| Crystal | Symmetry | Theory | Density of states within about 0.2 eV of the Fermi energy [states/eV per atom] |
|---|---|---|---|
| Au₂PbSb₂ | Cmcm | r²SCAN+SOC | 0.460 |